DFT results

We ran HSE on Ba3Lu2O5Cl2 in I4/mmm and found that its formation energy is -3.14 eV/atom.
When Hf2InC MAX phase in P63/mmc is calculated with r²SCAN, the bulk modulus is 139 GPa.
We ran r²SCAN on the (110) surface of HfRh3B in Pm-3m and found that its surface energy is 2.51 J/m2.
We ran r2SCAN+rVV10 on Cd2 Cs1 Se3 in C2 and found that its calculated band gap is 1.58 eV.
When beta-lithium aluminide is calculated with GGA-PBE, the volume is 16.1 Å³/atom.
When anti-K2NiF4-type Ba4Bi2O is calculated with GGA-PBE, the formation energy is -1.46 eV/atom.
When TiVRhAl in F-43m is calculated with GGA-PBE, the largest atomic moment is 2.13 μB, the magnetisation is 0.59 T and the lead of parallel spins over the best other order is 48.6 meV per magnetic atom.
When Cs1 Mo2 Nb1 S3 in P21/m is calculated with r2SCAN+rVV10, the formation energy is -0.98 eV/atom.
When B1 Hf2 Lu2 S3 in P-3m1 is calculated with GGA-PBE, the magnetic moment is 0.00 μB/atom.
When Ca2TmAgTe4 in Cmmm is calculated with HSEsol (remark: 4f moments left out), the magnetic moment is 0.00 μB/atom.
When Co6 Fe6 H5 Ni4 in R3m is calculated with r²SCAN, the formation energy is 0.02 eV/atom.
We ran r²SCAN on Ba1 Mn4 O8 in I4/m and found that its magnetic moment is 0.00 μB/atom.